First-principles data

According to PBEsol on HSE06 geometries, a vacancy of Si in zinc-blende SiGe in F-43m (an ordered alloy, charge -2, spin 1, about C3v symmetry, nucleus: Ge with 4 Si at 2.40 to 2.41 Å, 4.1 Å from the atom with the most spin, mean of 3 alike) (remark: the ground state is unsure; the isotropic part lacks core polarization) has an isotropic hyperfine coupling A_iso of the ⁷³Ge nucleus of -3.72 MHz and a b(⁷³Ge) (hyperfine tensor with A∥ = a + 2b) of -0.65 MHz.